With DFT (PBEsol), we obtain for MgZn3STe3 (Pmm2) a vt (polycrystal) of 2.092 km s⁻¹ and a ΘD (elastic) of 233.5 K. Calculations on LuRuIn5 (P4/mmm) with MS1 yield an electronic DOS in a window of about ±0.2 eV centered on the Fermi energy of 0.388 states/eV per atom.